Simulation summary

At the HSE06 level, the (100) surface of BiTeS2O in P4/nmm (11.8 Å film) shows an E_vac − EF of 4.94 eV.

According to PBEsol, Bi_Hg in Hg1 Se3 Zn2 in No. 9 (1-in-6 replacement) (remark: doubtful) has a substitution energy of 1.25 eV.